Formula & Space group & Case & Functional & Quadrupole coupling constant e²qQ/h of ⁴³Ca [MHz] & Local spin population from Voronoi analysis [electrons] \\
\hline
alpha-aluminum(III) oxide & - & zirconium atom occupying an aluminum lattice site paired with a calcium atom occupying an aluminum lattice site, charge +1, spin 1/2, about C1 symmetry, nucleus: Ca with 6 O at 2.06 to 2.40 Å, part of the defect, 4.08 Å from the atom with the most spin & DD-PBE0 on HSE06 geometries & -5.91 & 0.015 \\
wurtzite gallium mononitride & P6_3mc & phosphorus atom occupying a nitrogen lattice site paired with a calcium atom occupying a gallium lattice site, charge 0, spin 1/2, about C3v symmetry, nucleus: Ca with 4 N at 2.18 to 2.58 Å and 1 P at 2.61 Å, part of the defect, 2.61 Å from the atom with the most spin & r²SCAN on HSE06 geometries & -6.87 & 0.082 \\
β-gallium sesquioxide & C2/m & zinc atom occupying a gallium lattice site paired with a calcium atom occupying a gallium lattice site, charge -1, spin 1/2, on the Ga site with 4 O at a mean 1.84 Å and the Ga site with 6 O at a mean 2.00 Å, about C1 symmetry, nucleus: Ca with 6 O at 2.18 to 2.32 Å, part of the defect, 2.24 Å from the atom with the most spin & DD-PBE0 on HSE06 geometries & 3.08 & -0.003 \\